First-principles data

Task: estimate the PBEsol result for a potassium atom occupying a barium lattice site (K<sub>Ba</sub>) in BaW<sub>2</sub>O<sub>6</sub> (C2/m) (substituted fraction x = 1/4).
Answer: mean density of states in a window of roughly ±0.4 eV centred on E<sub>F</sub> 0.162 states/eV per atom

Task: estimate the r2SCAN result for an iodine atom occupying a tellurium lattice site (I<sub>Te</sub>) in Nb<sub>5</sub>Te<sub>4</sub> (I4/m) (substituted fraction x = 1/12) (remark: doubtful: the average over energy may be far from the value at the Fermi level itself, and can even change the other way).
Answer: mean density of states in a window of roughly ±0.4 eV centred on E<sub>F</sub> 0.431 states/eV per atom

Q: What does HSEsol give for an indium atom occupying an antimony lattice site (In<sub>Sb</sub>) (site 2 of 3) in GeSb<sub>3</sub>Se<sub>6</sub> (P1) (substituted fraction x = 1/9) (remark: doubtful: the cells may differ in a second way, such as a distortion that only some of them made, so their differences needn't come from the stated change)?
A: The mean density of states in a window of roughly ±0.4 eV centred on E<sub>F</sub> is 0.176 states/eV per atom.

Q: What does r2SCAN give for Co4Pt4NiRh5 (Pm)?
A: The mean density of states in a window of roughly ±0.4 eV centred on E<sub>F</sub> is 1.105 states/eV per atom, the spin polarisation near the Fermi level is -34.10 % and the maximum site-projected spin moment is 2.131 μ_B.

Q: What does TASK give for a sodium atom occupying a tantalum lattice site (Na<sub>Ta</sub>) in tantalum digermanide (P6<sub>2</sub>22) (11.1% Na doping)?
A: The mean density of states in a window of roughly ±0.4 eV centred on E<sub>F</sub> is 0.277 states/eV per atom.

Q: What does PBEsol give for a neutral Ir-on-Co antisite (site 3 of 5) in IrCo14Pt (P4/mmm) (32-atom cell)?
A: The mean density of states in a window of roughly ±0.4 eV centred on E<sub>F</sub> is 1.248 states/eV per atom, the spin polarisation near the Fermi level is -39.16 %, the total magnetic moment per cell is 45.04 μ_B and the maximum site-projected spin moment is 1.752 μ_B.

Q: What does r²SCAN+SOC give for a zinc atom occupying an indium lattice site (Zn<sub>In</sub>) in HgInCl (I4/mmm) (substituted fraction x = 1/10)?
A: The mean density of states in a window of roughly ±0.4 eV centred on E<sub>F</sub> is 0.112 states/eV per atom.

Task: estimate the LDA result for Au<sub>2</sub>Ag<sub>4</sub>InSn<sub>3</sub> (Amm2).
Answer: mean density of states in a window of roughly ±0.4 eV centred on E<sub>F</sub> 0.364 states/eV per atom

Q: What does r2SCAN give for Ti<sub>2</sub>MnIn (P4/mmm)?
A: The mean density of states in a window of roughly ±0.4 eV centred on E<sub>F</sub> is 0.524 states/eV per atom.

Q: What does HSE06 give for Mo<sub>i</sub>[0] in Mo2 Se8 Ti1 W1 (Pmm2) (24-atom simulation cell) (remark: doubtful: the average over energy may be far from the value at the Fermi level itself, and can even change the other way)?
A: The mean density of states in a window of roughly ±0.4 eV centred on E<sub>F</sub> is 0.037 states/eV per atom.

Q: What does HSE06 give for a neutral H interstitial in ZrTi2MoN2 (P2/m) (24-atom cell)?
A: The mean density of states in a window of roughly ±0.4 eV centred on E<sub>F</sub> is 0.302 states/eV per atom.

Task: estimate the PBEsol result for Mo substituting for Pd in L12 PdCu3 (Pm-3m) (25% Mo).
Answer: mean density of states in a window of roughly ±0.4 eV centred on E<sub>F</sub> 0.637 states/eV per atom

Q: What does HSEsol give for Nb6CuPb (Pm-3)?
A: The mean density of states in a window of roughly ±0.4 eV centred on E<sub>F</sub> is 0.962 states/eV per atom.

Q: What does r2SCAN give for Y substituting for La in La2Zn4GaAl3 (C222) (1 in 6)?
A: The mean density of states in a window of roughly ±0.4 eV centred on E<sub>F</sub> is 0.280 states/eV per atom.

Q: What does MS1 give for Ti<sub>8</sub>C<sub>3</sub>N<sub>2</sub> (C2/m)?
A: The mean density of states in a window of roughly ±0.4 eV centred on E<sub>F</sub> is 0.456 states/eV per atom.

Q: What does r²SCAN+SOC give for SrTa3O6 (R3m)?
A: The mean density of states in a window of roughly ±0.4 eV centred on E<sub>F</sub> is 0.390 states/eV per atom.

Task: estimate the HSE12 result for Pd7Te (Fm-3m).
Answer: mean density of states in a window of roughly ±0.4 eV centred on E<sub>F</sub> 0.772 states/eV per atom

Q: What does HSE06 give for neutral hydrogen at an interstitial site (H<sub>i</sub>) in IrPt<sub>7</sub> (Fm-3m) (calculated in a cell of 32 atoms)?
A: The mean density of states in a window of roughly ±0.4 eV centred on E<sub>F</sub> is 1.131 states/eV per atom.

Q: What does r2SCAN give for rubidium ozonide (P2<sub>1</sub>/c)?
A: The mean density of states in a window of roughly ±0.4 eV centred on E<sub>F</sub> is 0.633 states/eV per atom.

Q: What does LDA give for a neutral selenium vacancy (V<sub>Se</sub>) in ScZrPSe (R3m) (calculated in a cell of 52 atoms)?
A: The mean density of states in a window of roughly ±0.4 eV centred on E<sub>F</sub> is 0.398 states/eV per atom.

Task: estimate the r²SCAN+rVV10 result for an antimony atom occupying a selenium lattice site (Sb<sub>Se</sub>) (site 3 of 4) in TiMo<sub>3</sub>Se<sub>8</sub> (Pmm2) (substituted fraction x = 1/16).
Answer: mean density of states in a window of roughly ±0.4 eV centred on E<sub>F</sub> 0.498 states/eV per atom

Task: estimate the r2SCAN result for MnCuIn2 (P4/mmm).
Answer: mean density of states in a window of roughly ±0.4 eV centred on E<sub>F</sub> 0.409 states/eV per atom, spin polarisation near the Fermi level -21.80 %, isotropic shear modulus μ (Hill approximation) 26.22 GPa, Young's modulus (Voigt–Reuss–Hill average) 69.93 GPa, elastic tensor component C<sub>11</sub> 117.7 GPa and elastic tensor component C<sub>12</sub> 42.37 GPa

Q: What does r2SCAN give for a zinc atom occupying a gallium lattice site (Zn<sub>Ga</sub>) in FePt<sub>9</sub>Ga<sub>2</sub> (P4/mmm) (substituted fraction x = 1/8) (remark: not the ground state)?
A: The mean density of states in a window of roughly ±0.4 eV centred on E<sub>F</sub> is 0.608 states/eV per atom, the spin polarisation near the Fermi level is 5.94 %, the total magnetic moment per cell is 20.2 μ_B and the maximum site-projected spin moment is 3.642 μ_B.

Task: estimate the HSE06 result for Ag<sub>4</sub>Cu (I4/mmm).
Answer: mean density of states in a window of roughly ±0.4 eV centred on E<sub>F</sub> 0.222 states/eV per atom

Q: What does LDA give for ZrTi<sub>6</sub>Ge<sub>4</sub> (C2/m)?
A: The mean density of states in a window of roughly ±0.4 eV centred on E<sub>F</sub> is 0.986 states/eV per atom.

Task: estimate the mBEEF result for a neutral Pd-on-Sc antisite in Sc3Pd2In4 (P-6) (27-atom cell).
Answer: mean density of states in a window of roughly ±0.4 eV centred on E<sub>F</sub> 0.444 states/eV per atom

Task: estimate the r2SCAN result for a neutral uranium vacancy (V<sub>U</sub>) in U<sub>4</sub>Re<sub>7</sub>Si<sub>6</sub> (Im-3m) (calculated in a cell of 34 atoms).
Answer: mean density of states in a window of roughly ±0.4 eV centred on E<sub>F</sub> 0.786 states/eV per atom

Task: estimate the MS-B86bl result for In substituting for Zn in FeIr2Zn (P4/mmm) (1 in 8).
Answer: mean density of states in a window of roughly ±0.4 eV centred on E<sub>F</sub> 0.736 states/eV per atom, spin polarisation near the Fermi level -0.38 %, total magnetic moment per cell 0.142 μ_B and maximum site-projected spin moment 2.644 μ_B

Q: What does PBEsol give for Ti<sub>3</sub>Ni<sub>2</sub>AgAl<sub>15</sub> (Cm)?
A: The mean density of states in a window of roughly ±0.4 eV centred on E<sub>F</sub> is 0.515 states/eV per atom and the formation energy referenced to the R3m phases of TiNiAl<sub>5</sub> and TiAgAl<sub>5</sub> is 9.260 meV per atom.

Task: estimate the r2SCAN result for an iron atom occupying a hafnium lattice site (Fe<sub>Hf</sub>) in dihafnium silicide (I4/mcm) (substituted fraction x = 1/16).
Answer: mean density of states in a window of roughly ±0.4 eV centred on E<sub>F</sub> 0.477 states/eV per atom, spin polarisation near the Fermi level 11.93 %, total magnetic moment per cell 2.656 μ_B and maximum site-projected spin moment 3.006 μ_B

Task: estimate the r2SCAN result for a neutral C interstitial in CoNi7 (P-6m2) (24-atom cell).
Answer: mean density of states in a window of roughly ±0.4 eV centred on E<sub>F</sub> 1.228 states/eV per atom, spin polarisation near the Fermi level -72.80 % and maximum site-projected spin moment 2.053 μ_B

Task: estimate the r2SCAN result for Sr substituting for Ba in Ba2Ti5O9 (P4/mmm) (1 in 4).
Answer: mean density of states in a window of roughly ±0.4 eV centred on E<sub>F</sub> 0.332 states/eV per atom